Crystal, Case, Theory, Remark, Result
amorphous SiO2 with 4.1 OH per nm², "band of the scissor of CH2 bonded to C and N (mixed with the antisymmetric deformation of CH3 bonded to N; antisymmetric deformation of CH3 bonded to C; the lower in wavenumber of 2 such; one mode per cell) at the reacting site after the step O-H* + Hf(NEtMe)4 → O-Hf(NEtMe)3* + HNEtMe, 1.5 nm² cell", r2SCAN+rVV10, "such values missed their lab check in r2SCAN+rVV10; one small patch, and a learned potential made the glass; the product may have lower forms", harmonic wavenumber 1462 cm-1; harmonic wavenumber with D in place of H 1053 cm-1
MoF5_ads on molybdenum (321), -, detailed balance with unit sticking on optB88-vdW//rev-vdW-DF2, "the same calculation in rev-vdW-DF2 missed its lab check on binding energies; some starts fell apart, so it may be short-lived", log10 of the desorption rate constant in s⁻¹ (200 °C) -31.7; log10 of the desorption rate constant in s⁻¹ (300 °C) -23.0; log10 of the desorption rate constant in s⁻¹ (400 °C) -16.8
the gas-phase ion-pair formation e⁻ + Ir(MeCp)(chd) → Ir(MeCp)⁻ + chd⁺ + e⁻, "chd: 1,3-cyclohexadiene", PBE0-D3(BJ)//ωB97X-D3(BJ), not checked against measurements, thermochemical threshold energy at 0 K 11.67 eV
clean RuAl(110), "B atom (bonded to 3 F, and to 2 Ru of the surface) of intact adsorbed BF3, at a coverage of 1.00/nm²", r2SCAN on r2SCAN+rVV10 geometries, -, "Bader charge of B (ground state) 1.88 e; Bader charge of B (with the core hole, counting its charge) 1.47 e; adsorbate's gain of Bader electrons with the core hole (which overstates the charge transfer) 0.88"